Computed values

Calculations on the (11-20) surface of Hg in P6/mmm (5.6 Å film) with GGA-PBE yield a nearest-neighbor distance averaged over all atoms of 3.312 angstrom, a separation of the film's two opposite outermost atomic planes of 3.432 angstrom and a separation of the closest pair of atoms of 3.312 angstrom.

Calculations on the (110) face of indium in I4/mmm, no. 139 (t_film = 7.3 Å) with GGA-PBE yield a nearest-neighbor distance averaged over all atoms of 3.330 angstrom and a separation of the film's two opposite outermost atomic planes of 4.789 angstrom.